Computed values

Crystal, Symmetry, Case, Functional, Remark, Surface energy [J/m²], expt.
NiCu, P-6m2, "(11-20) surface, 8.6 Å film", EAM (force field), -, 2.8, -
MnCoPdNi (110) surface, Pmm2, 6.3 Å thick layer, PBEsol, -, 2.0, -
Ni3Sn4 (001) surface, C2/m, 5.1 Å thick layer, r2SCAN, doubtful: it includes the strain energy of another functional's geometry, 0.9, -
zirconium diphosphide (010) surface, Pnma, 5.2 Å thick layer, LDA, doubtful: it includes the strain energy of another functional's geometry, 1.6, -
Sc2AlN3 (110) surface, I4/mmm, 11.0 Å thick layer, LDA, doubtful: it includes the strain energy of another functional's geometry, 1.4, -
calcium iodide (001) surface, Pnnm, 11.4 Å thick layer, LDA, -, 0.4, -
Al2Cu, Pmmm, "(110) surface, 4.3 Å film", PBEsol, -, 1.1, -
delta1-molybdenum mononitride (11-20) surface, -, 10.0 Å thick layer, LDA, doubtful: it includes the strain energy of another functional's geometry, 2.4, -
cobalt digermanide (10-10) surface, P-3m1, 13.1 Å thick layer, PBE, -, 0.6, -
BaNCSCl (010) surface, P2_1/m, 6.9 Å thick layer, PBE, doubtful: it includes the strain energy of another functional's geometry, 0.3, -
rock-salt lithium chloride (110) surface, -, 8.9 Å thick layer, PBEsol, -, 0.4, -
PdSn4 (110) surface, Ccce, 8.4 Å thick layer, PBEsol, -, 0.7, -
W2MoSiGe5 (001) surface, C2, 13.5 Å thick layer, SevenNet-0 (machine-learned potential), -, 0.7, -
bcc Fe, Im-3m, "(111) surface, 5.6 Å film", RPBE, doubtful: it includes the strain energy of another functional's geometry, 2.6, "Fe (δ, Im-3m): mean surface energy = 1.91 J/m² (at melting point, in argon, zero creep)"
MnGe, P213, "(001) surface, 9.2 Å film", SevenNet-l3i5 (machine-learned potential), -, 1.2, -
Ba2LaNbO6, C2/m, "(010) surface, 6.1 Å film", WC, doubtful: it includes the strain energy of another functional's geometry, 1.0, -
RuNi, C2/m, "(100) surface, 4.2 Å film", PBEsol, doubtful: it includes the strain energy of another functional's geometry, 2.7, -
Mo3TlTe3 (10-10) surface, P6_3/m, 8.4 Å thick layer, rSCAN, doubtful: it includes the strain energy of another functional's geometry, 0.1, -
NiCu4Al5 (010) surface, Cm, 4.1 Å thick layer, MACE-MPA-0 (machine-learned potential), -, 1.3, -
Ti2HfCN2 (010) surface, Imm2, 8.7 Å thick layer, optB88-vdW, doubtful: it includes the strain energy of another functional's geometry, 1.7, -
Ag2CuSn (100) surface, Pmn2_1, 6.9 Å thick layer, PET-OMat-S (machine-learned potential), -, 0.6, -
Ta2ReRu (110) surface, Fm-3m, 9.0 Å thick layer, PBE, -, 2.6, -
SrCaTi2O6 (100) surface, I-42m, 10.8 Å thick layer, PBE, doubtful: it includes the strain energy of another functional's geometry, 0.9, -
InGaNAs (11-20) surface, R3m, 5.7 Å thick layer, r2SCAN, -, 0.8, -
beta-silicon nitride (0001) surface, P6_3/m, 4.4 Å thick layer, PET-MAD-S 1.6 (machine-learned potential), -, 3.1, "Si3N4 (phase not stated): mean surface energy = 1.8 J/m² (powder, clean, not oxidised)"
MgZn2O3 (010) surface, Imm2, 14.5 Å thick layer, rigid-ion Morse (force field), -, 1.3, -
wurtzite aluminum nitride (11-20) surface, -, 9.4 Å thick layer, PET-OMAD-S (machine-learned potential), -, 2.4, -
TiAl2, Cmmm, "(010) surface, 6.1 Å film", PET-MAD-S 1.6 (machine-learned potential), -, 1.7, -
CuAl2-type Ta2Ni (101) surface, I4/mcm, 5.7 Å thick layer, MACE-MPA-0 (machine-learned potential), -, 2.4, -
ThCr2Si2-type SrCo2P2, I4/mmm, "(101) surface, 10.6 Å film", MACE-MPA-0 (machine-learned potential), -, 1.2, -
ordered Mg0.5Zn0.5O (11-20) surface, P3m1, 4.9 Å thick layer, PBEsol+D3(BJ), -, 1.8, -
GaAlN2, Cm, "(010) surface, 4.8 Å film", revPBE+D3, doubtful: it includes the strain energy of another functional's geometry, 2.5, -